[PBEsol+D3(BJ)] CO₂ (P4₂/mnm, No. 136), under 8 GPa: energy at which optical absorption first reaches 10 per micrometre = 7.532 eV, power reflection coefficient at 589 nm = 7.197 %, index of refraction at 589 nm = 1.733, extinction coefficient κ (λ = 589 nm) = 0.000, index of refraction at 193 nm = 2.116, extinction coefficient κ (λ = 193 nm) = 0.000; vs experiment: CO2 (solid, Pa-3) at ambient pressure: refractive index = 1.41 (at 589 nm)
[evGW0@r2SCAN] SnAsS₃ (C2/m, No. 12): energy at which optical absorption first reaches 10 per micrometre = 2.567 eV, power reflection coefficient at 589 nm = 30.57 %, index of refraction at 589 nm = 3.473, extinction coefficient κ (λ = 193 nm) = 2.008
[HSE] SnRaLiNaS₄ (I4̄, No. 82): energy at which optical absorption first reaches 10 per micrometre = 4.320 eV, power reflection coefficient at 589 nm = 13.50 %, index of refraction at 589 nm = 2.162, extinction coefficient κ (λ = 589 nm) = 0.000, index of refraction at 193 nm = 2.873, extinction coefficient κ (λ = 193 nm) = 1.261
[LAK] GaAlIr₂Fe₂Hf₂ (P4̄m2, No. 115): energy at which optical absorption first reaches 10 per micrometre = 1.371 eV, power reflection coefficient at 589 nm = 52.12 %, index of refraction at 589 nm = 4.857, extinction coefficient κ (λ = 589 nm) = 2.505, index of refraction at 193 nm = 2.034, extinction coefficient κ (λ = 193 nm) = 2.528